DFT results

| compound | functional | minimum Si-O distance to the leaving ligand in the reactant [Å] | longest Si-O contact to the leaving ligand before dissociation, in the reactant [Å] | total Wiberg-Mayer bond order to the dissociating ligand | relaxed stretching force constant of the bond being broken [N/m] | net Bader charge on the leaving group in the reactant [e] | bond snapping energy (electronic, unrelaxed fragments) [kJ mol⁻¹] |
|---|---|---|---|---|---|---|---|
| gas-phase reaction Si(OMe)3(OAc) → Si(OMe)3 + OAc | PBE0-D3(BJ) | 1.673 | 2.914 | 0.69 | 374 | -0.84 | 535 |